Calculated properties

| Crystal | Space group | Functional | Theoretical Eg [eV] |
|---|---|---|---|
| Zn3VN3 | P63/mmc | WC | 0.5 |